According to DFT (r2SCAN), monoclinic HfZrN₂O in Cm (remark: doubtful) has an electron effective mass of 1.89 m_0. According to SevenNet-0 (machine-learned potential), rhombohedral LuYPCl in R3m has an average volume per atom of 22.3 Å^3/atom. According to DFT (LDA), cubic Ba₂SnTiO₆ in Fm-3m has a calculated energy band gap of 2.86 eV. According to DFT (r2SCAN), triclinic K₃MnF₆ in P-1 has a magnetic moment of 0.40 Bohr magnetons per atom.